Calculated properties

## Pd2Si (P-62m)
r2SCAN+rVV10 results
formation energy: -0.7 eV/atom
experimental value: formation enthalpy = -240.2 kJ/mol

## IrIn8O8 (No. 139), neutral V_O, 34-atom simulation cell
r2SCAN+D3(BJ)-ATM results
density of states within about 0.4 eV of the Fermi level: 0.128 states/eV per atom
net spin moment of the cell: 0.000 μB
largest spin moment on one atom: 0.000 μB

## Au5Cu3 (P4/mmm)
HSE06 results
computed band gap: 0.0 eV

## Zr2ZnSi (Amm2), (010) surface, 7.6 Å film
r2SCAN results
surface energy: 2.2 J/m2

## HfZr3 (No. 25), neutral C_i, 32-atom cell, Zr-rich growth conditions
mBEEF results
remark: doubtful: it includes the strain energy of another functional's geometry
formation energy: -2.0 eV

## Pt2CoNi3Cu2Ru8 (I4mm)
PBEsol results
density: 12.81 g/cm³
mean distance to the nearest neighbour: 2.570 Å
lattice constant a: 3.708 Å
lattice constant c: 29.42 Å
mean distance from Ni to its 12 nearest neighbours: 2.574 Å
mean distance from Co to its 12 nearest neighbours: 2.573 Å

## BaWN3 (No. 12), (0 1 0) facet, film thickness 7.7 Å
PBEsol results
surface energy: 0.7 J/m2

## Dy3PdIn5 (No. 189)
HSE06 results
density of states within about 0.4 eV of the Fermi level: 0.263 states/eV per atom
spin polarisation near the Fermi level: 7.47 %
largest spin moment on one atom: 5.082 μB